DFT results

BH$_2$OC(CF$_3$)(CHC(CF$_3$)(O))* → BHOC(CF$_3$)(CHC(CF$_3$)(O))* + H* on Rh(100) was studied in RPBE//rev-vdW-DF2 (remark: not checked against measurements; a lower, chelated state may have been missed), where its reaction energy at infinite separation of the adsorbed species equals -0.44 eV. hydrogen interstitial near the heterointerface of an amorphous Al$_2$O$_3$ film on amorphous Si$_3$N$_4$ (4.6 Å into the amorphous Al2O3 from interface 1, bonded to 1 O at charge +1, bonded to 1 Al at charge -1) was studied in DFT-HSE06 (remark: one site in one model; one charge is only metastable; the H stays a proton, with its electrons on the stack's own atoms; this method missed its lab check), where its defect level (0/-1) above E$_V$ of a-Si$_3$N$_4$ equals -0.23 eV, its energy from the 0/-1 transition level up to the amorphous Si$_3$N$_4$ CBM equals 4.67 eV, its defect level (0/-1) above E$_V$ of a-Al$_2$O$_3$ equals 2.18 eV and its energy from the 0/-1 transition level up to the amorphous Al$_2$O$_3$ CBM equals 3.25 eV.